First-principles data

r2SCAN gives rutile GeO2 (P42/mnm) with Mo on 2.08% of the Ge sites (7.5×10²⁰ cm⁻³) (periodic array of neutral dopants, at the undoped r2SCAN lattice, no spin-orbit coupling) (remark: not checked against measurements; one dopant per cell can't show mixed charge states) a free carriers per dopant in the host bands of 0.00.
r2SCAN predicts that AlP (space group F-43m) doped with 3.8×10²⁰ cm⁻³ Ge occupying 1.56% of the P sublattice (periodic array of neutral dopants, at the undoped r2SCAN lattice, site symmetry 3m, no spin-orbit coupling) (remark: not checked against measurements; another form is close in energy, and other methods may prefer it; one dopant per cell can't show mixed charge states) has a free carriers per dopant in the host bands of 0.00.
TASK on r²SCAN geometries gives cerium-doped TiO₂ in the anatase (I41/amd) structure (Ce on 6.25% of Ti sites, 1.8×10²¹ Ce atoms per cm³) (periodic array of neutral dopants, at the undoped r2SCAN lattice, no spin-orbit coupling) (remark: not checked against measurements) a free carriers per dopant in the host bands of 0.00.
HSE06 on r²SCAN+rVV10 geometries predicts that 2H-MoTe₂ (P63/mmc) with 6.25% of the Te atoms replaced by N (1.6×10²¹ cm⁻³) (bulk layered crystal, periodic array of neutral dopants, at the undoped r2SCAN+rVV10 lattice, no spin-orbit coupling) (remark: not checked against measurements; one dopant per cell can't show mixed charge states) has a free carriers per dopant in the host bands of 0.00.
TASK on r²SCAN geometries gives InAs (space group F-43m) doped with 2.8×10²⁰ cm⁻³ Tl occupying 1.56% of the In sublattice (periodic array of neutral dopants, at the undoped r2SCAN+rVV10 lattice, no spin-orbit coupling) (remark: not checked against measurements) a free carriers per dopant in the host bands of 0.00.
HSE06 on r²SCAN geometries predicts that the P63mc phase of GaN incorporating 1.2×10²¹ Pb atoms per cm³ in place of 2.78% of its Ga atoms (periodic array of neutral dopants, at the undoped r2SCAN lattice, no spin-orbit coupling) (remark: not checked against measurements; one dopant per cell can't show mixed charge states) has a free carriers per dopant in the host bands of 0.00.
LAK on r²SCAN+rVV10 geometries predicts that 2H-WS2 (P63/mmc) with C on 2.08% of the S sites (7.7×10²⁰ cm⁻³) (bulk layered crystal, periodic array of neutral dopants, at the undoped r2SCAN+rVV10 lattice, no spin-orbit coupling) (remark: not checked against measurements; one dopant per cell can't show mixed charge states) has a free carriers per dopant in the host bands of 0.00.
r2SCAN predicts that Si3Ge (P-4m2) with N on 0.694% of the Si sites (2.5×10²⁰ cm⁻³) (ordered alloy, periodic array of neutral dopants, site beside 4 Si, at the undoped r2SCAN lattice, site symmetry m, no spin-orbit coupling) (remark: not checked against measurements; one dopant per cell can't show mixed charge states) has a free carriers per dopant in the host bands of 0.00.
TASK on r²SCAN geometries gives β-phase Ga₂O₃ (C2/m) doped on Ga sites to Tl/(Tl + Ga) = 1.67 at.% (6.3×10²⁰ Tl atoms/cm³) (periodic array of neutral dopants, site beside 6 O, at the undoped r2SCAN lattice, site symmetry m, no spin-orbit coupling) (remark: not checked against measurements; another form is close in energy, and other methods may prefer it) a free carriers per dopant in the host bands of 0.00.